Calculated properties

- monoclinic SrAu$_{11}$Ge in C2/m: r²SCAN optical dielectric constant (real part, 633 nm) -11, imaginary part of the dielectric constant at a wavelength of 633 nm 13
- orthorhombic Na$_{2}$Li$_{3}$FeO$_{4}$ in Pnnm: r2SCAN+U second-order elastic constant C$_{44}$ 37.3 GPa, second-order elastic constant C$_{55}$ 61.2 GPa, second-order elastic constant C$_{66}$ 44.8 GPa
- orthorhombic LaMnSe$_{3}$ in Pnma: r²SCAN volume 23.2 Å^3/atom
- Nb3Ru5 in Cmmm: r²SCAN volume-normalised absorption cross-section of a small spherical particle in water over 400–700 nm 6.5 μm²/μm³, volume-normalised absorption cross-section of a small spherical particle in water over 700–1350 nm 3.2 μm²/μm³